First-principles data

Compound; Space group; Case; Method; Remark; Result
rhombohedral CaCoC2O6; R-3, #148; neutral cobalt vacancy, 40-atom supercell; r²SCAN+rVV10; -; "theoretical widest gap near the Fermi level 0.753 eV; theoretical gap between filled and empty levels 0.000 eV"
monoclinic Be2Ge2PAs3; C2, #5; boron-for-germanium substitution, 1-in-8 replacement; r2SCAN meta-GGA; doubtful; substitution energy 1.0 eV
mu-phase Ta7Fe6; -; (10-11) surface, d_slab = 12.5 Å; EAM (force field); -; surface energy 2.5 J/m²
Ru3Ga; P63/mmc; -; DFT (PBEsol); doubtful: the cell is unstable against strain in DFT; bulk modulus 274 GPa
rhombohedral niobium tin sulfide NbSn2S6; R-3, #148; 2D sheet, 2 layers thick; r²SCAN+D3(BJ); -; cleavage energy 0.2 J/m²
hexagonal Hf6HgPb2 intermetallic; P-62m, #189; -; r2SCAN meta-GGA; -; volume 22 Å³ per atom
Ru2NiCu; P4/mmm; Mn substituting for Cu, 1 in 9; HSE06 hybrid DFT; doubtful: it includes the strain energy of another functional's geometry; substitution energy -2.7 eV
NaH3O2; Pbca; -; HISS; -; mean electron effective mass 0.51 electron masses
Cu2ZnSnS4; P-42c; Ge substituting for Sn, 1 in 4; r2SCAN meta-GGA; -; substitution energy 0.1 eV
rhombohedral Ca3Cu4 intermetallic; R-3, #148; neutral nitrogen interstitial, supercell of 28 atoms, under copper-rich conditions; r2SCAN meta-GGA; doubtful: it includes the strain energy of another functional's geometry; formation energy -0.8 eV
Zr3Al2; P42/mnm; Ti substituting for Zr (site 2 of 3), 1 in 24; HSE06 hybrid DFT; -; density of states within about 0.4 eV of the Fermi level 0.741 states/eV per atom
trigonal calcium silver sulfide CaAg2S2; P-3m1, #164; mercury-for-silver substitution, 1-in-18 replacement; optB86b-vdW; doubtful: it includes the strain energy of another functional's geometry; substitution energy 1.0 eV
monoclinic Au7Ag2In2 intermetallic; C2/m, #12; (110) surface, d_slab = 6.2 Å; HISS; doubtful: the cells may differ in a second way, such as a distortion that only some of them made, so their differences needn't come from the stated change; density of states within about 0.2 eV of the Fermi level 0.280 states/eV per atom
Sc2Se; -; (100) film, about 7 Å thick, with In for the outermost Sc; HSEsol; doubtful; work function 4.5 eV
trigonal barium nickel platinum oxide Ba2NiPtO6; P3m1, #156; -; optB88-vdW; doubtful: it includes the strain energy of another functional's geometry; energy of mixing from BaNiO3 and BaPtO3 in the P63mc structure 2.149 meV/atom
monoclinic nickel arsenide Ni5As; C2/m, #12; -; DFT (PBEsol); -; "density of states within about 0.4 eV of the Fermi level 1.289 states/eV per atom; shear modulus (Hill average) 62.19 GPa; Young's modulus (Hill average) 169.4 GPa; Poisson's ratio (Hill average) 0.362; longitudinal speed of sound in a polycrystal 5.550 km/s; transverse speed of sound in a polycrystal 2.580 km/s"
HfPdSi; Pnma; neutral Pd-on-Si antisite, 24-atom cell; r2SCAN meta-GGA; -; theoretical gap between filled and empty levels 0.000 eV
orthorhombic hafnium aluminum nitride Hf3AlN; Cmcm, #63; -; r²SCAN+D3(BJ)-ATM; -; formation energy -1.1 eV per atom
Co; Fm-3m; Hf substituting for Co, 1 in 27; r²SCAN+rVV10; -; substitution energy 0.4 eV
Ta4Nb4Mo intermetallic; -; (110) thin film, ca. 14 Å thick, in the ordered crystal's own setting, outermost Nb sites occupied by Ti; DFT (PBEsol); -; "mean distance to the nearest neighbour 2.741 Å; height between the outermost atoms 11.40 Å; distance from a replaced site to the nearest atom of the rest of the film 2.756 Å"
orthorhombic molybdenum cobalt germanide MoCoGe; Pnma, #62; -; r²SCAN+rVV10; -; density of states within about 0.4 eV of the Fermi level 0.849 states/eV per atom
orthorhombic In3Al2N2P3; Imm2, #44; (100) surface, d_slab = 5.6 Å; HSE06 hybrid DFT; -; surface energy 0.9 J/m²
K2S3; Cmc21; (100) surface, 10.8 Å film; r2SCAN meta-GGA; -; theoretical band gap 1.8 eV
orthorhombic Fe3Ir intermetallic; Pmmn, #59; (100) surface, d_slab = 8.0 Å; HISS; -; "density of states within about 0.2 eV of the Fermi level 0.224 states/eV per atom; spin polarisation near the Fermi level -23.12 %; largest spin moment on one atom 3.340 μB"